Computed values

crystal & space group & case & theory & longest Mg–neighbour distance in the first coordination sphere [Å] & out-of-plane strain ε$_⊥$ for the (001) orientation [%] \\
\hline
ordered Mg$_{0.4}$Zn$_{0.6}$O & Imm2 & -1.5% (001) biaxial strain & r2SCAN & 1.960 & 2.218 \\